Mo(110) with one threefold-site O atom per two top-layer Mo atoms (2×1 periodicity), surface Mo atom (bonded to 2 O and 10 Mo, and to Cl of the adsorbate; 1.1 Å below the adsorbate-free surface's top heavy atom) beside reacted SiCl4 (split into Cl3Si (on O) and Cl (on Mo)), adsorption density 0.89 nm⁻² / RPBE ΔSCF on r2SCAN+rVV10 geometries (remark: its lab check passed, but had no case like this; other products may be lower) / Mo 3d5/2 binding energy (referenced to the Fermi level, calibrated to one measured line): 228.26 eV / XPS chemical shift of Mo 3d5/2 from the substrate component: 0.36 eV
gas-phase dissociation MoO(acac)⁻ → Mo(acac)⁻ + O, acac: acetylacetonato / ωB97M-V//ωB97X-D3(BJ) (remark: not checked against measurements; spin-contaminated; a ground state's spin is unsure) / dissociation energy (T = 0 K): 7.40 eV
gas-phase reaction YI3 + NH3 → YI2(NH2) + HI / r2SCAN-D4//PBE0-D3(BJ) (remark: not checked against measurements) / ΔH(298 K) of reaction: 97.4 kJ/mol
the reaction cyclo[CCCH2CH2CHCHCH2CH]* + O* → cyclo[CCCH2CH2CCHCH2CH]* + OH* on Rh(211) / RPBE//rev-vdW-DF2 (remark: not checked against measurements) / ΔE of reaction with adsorbates at infinite separation: 0.35 eV